With r2SCAN, we obtain for the recoil ejection of SiF3 from the surface of HF-modified H-Si(110) (originally one H on each top Si, 2.4 HF/nm² added) (SiF3 group with 1 Si–Si back-bond and its Si at 0.95 Å below the outermost atom, launched as a whole along the outward normal, 1.25 nm² surface cell, T = 0 K) (remark: on a coarse k-mesh that may miss the band edges) a computed Eg (slab, before recoil) of 2.17 eV. Calculations on the (211) surface of ScN (space group Fm-3m) (15.6 Å slab, with a stepped cut in a cell of 6.36 × 7.79 Å) with r2SCAN (remark: may depend on the slab's thickness; on a k-mesh that may miss the band edges) yield a computed band gap Eg of the slab (surface states included) of 0.78 eV. Calculations on the recoil ejection of SO from the surface of monolayer MoS2 with 8.6 O per nm² added (surface-normal impulse toward the vacuum on all of SO, linked to the slab by 2 S–O bonds, its S located 3.25 Å below the uppermost atom, 1.40 nm² cell at 0 K) with r2SCAN (remark: on a coarse k-mesh that may miss the band edges) yield a computed Eg (slab, before recoil) of 0.39 eV. Calculations on the recoil ejection of F from the surface of rearranged form of fluorinated β-Ga2O3(010), with terminal F and bridging F (recoil of the topmost F atom (1 F-Ga bond to the surface) at 25° to the outward normal, random open azimuth, 1.37 nm² supercell at 0 K) with r2SCAN (remark: on a coarse k-mesh that may miss the band edges) yield a computed Eg (slab, before recoil) of 3.38 eV.